Al<sub>2</sub>PAs(11-20) surface [R3m], 6.0 Å film by PBE+D3 => CBM depth below vacuum 4.94 eV
TlGeI<sub>3</sub> [Cmcm], neutral Ge<sub>I</sub> (site 2 of 2), 30-atom cell by r²SCAN+rVV10 => total spin magnetic moment of the cell 1 μB, largest local magnetic moment (spin contribution) 0.174 μB
3C-SiC(1 1 0) surface [F-43m], 4.6 Å film, hydrogen-capped by DFT (PBE) => ionization potential (IP) 5.26 eV
PbSnSSe [R3m] by DFT-LDA => calculated energy gap between occupied and unoccupied states 0.139 eV
MnFe(1 1 0) surface [P4/mmm], 5.1 Å film by MACE-MPA-0 (machine-learned potential) => surface formation energy 2.73 J/m2
MnCl<sub>3</sub> [P3<sub>2</sub>12], 2D sheet, 1 layer by r²SCAN+rVV10 (remark: not the ground state) => magnetic moment 1.00 μB per atom
C54 TiSi2 [Fddd], (100) surface, 3.6 Å film by DFT (r2SCAN) => average DOS within approximately ±0.2 eV of the Fermi level 0.518 states/eV per atom
WMo<sub>2</sub>S<sub>4</sub>Se<sub>2</sub> [P3m1], As<sub>Se</sub> (next to 3 Mo), 1 in 8 by rev-vdW-DF2 => a-axis lattice constant 3.225 angstrom, c 18.51 angstrom, average bond length at the dopant site (3 nearest neighbors) 2.549 angstrom, relative change in mean atomic volume -0.930 %
Pb<sub>2</sub>HfTiO<sub>6</sub> [Pmm2], Zr<sub>Hf</sub>, 1 in 4 by DFT (PBE) => calculated largest gap near E<sub>F</sub> 2.356 eV, calculated energy gap between occupied and unoccupied states 2.356 eV
Sn<sub>5</sub>Pb<sub>3</sub>S<sub>2</sub>Se<sub>2</sub>Te<sub>4</sub> [P1] by MACE-MPA-0 (machine-learned potential) => K<sub>0</sub> 30 GPa
hexagonal Gd<sub>2</sub>O<sub>3</sub>(0001) surface [P-3m1], 5.8 Å film by DFT (PBEsol) => magnetic moment 2.80 μB per atom
RbSrCO<sub>3</sub>F(11-20) surface [P-6m2], 7.9 Å film by hybrid DFT (HSE06) => calculated minimum vertical band gap 4.973 eV
MoAl<sub>12</sub> [Im-3], neutral H<sub>i</sub>, 26-atom cell, Mo-rich by DFT (PBEsol) (remark: doubtful) => E<sub>f</sub> 0.35 eV
SiSSe [P1], P<sub>Se</sub> (site 1 of 4), 8.33% P by DFT (PBEsol) => total spin magnetic moment of the cell 1 μB, largest local magnetic moment (spin contribution) 0.299 μB
InScO<sub>3</sub>(11-20) surface [R3c], 8.1 Å film by DFT (r2SCAN) => CBM depth below vacuum 4.26 eV
Al$_{2}$GaInSb$_{4}$ [Cm] by MACE-MPA-0 (machine-learned potential) => K<sub>0</sub> 48 GPa
MgAl<sub>7</sub> [R-3m] by MEAM (force field) (remark: without LO-TO splitting) => highest phonon wavenumber at q = 0 (without LO–TO splitting) 322 1/cm
SnGe<sub>3</sub>Si<sub>2</sub>N<sub>8</sub> [Pm] by DFT (PBEsol) => calculated largest gap near E<sub>F</sub> 2.177 eV, calculated energy gap between occupied and unoccupied states 2.177 eV
TiSnS<sub>3</sub>Te [P3m1], Sb<sub>Te</sub>, 1 in 4 by DFT (r2SCAN) => average DOS within approximately ±0.4 eV of the Fermi level 0.202 states/eV per atom
scheelite-type CaSeO<sub>4</sub>(0 0 1) surface, 5.8 Å film by HSE06@PBE => CBM depth below vacuum 3.26 eV
α-HgI2 [P42/nmc], sheet, 3 layers by HSE06@PBE => calculated minimum vertical band gap 2.307 eV [experimental value: bulk HgI2 (P42/nmc): band gap = 2.13 eV (300 K)]
Hf<sub>2</sub>TaC<sub>3</sub>(0 1 0) surface [Immm], 9.1 Å film by DFT (r2SCAN) => nearest-neighbor distance averaged over all atoms 2.214 angstrom, vertical distance between the film's topmost and bottommost nuclei 6.898 angstrom, separation of the closest pair of atoms 2.085 angstrom
GeSb<sub>2</sub>S<sub>4</sub> [R3m], Br<sub>S</sub> (site 2 of 4), 1 in 16 by rev-vdW-DF2 => ΔE<sub>sub</sub> 0.20 eV
CaAgP [P-62m], neutral Ca interstitial, 27-atom cell, from the pure elements by DFT (PBE) => E<sub>f</sub> 4.39 eV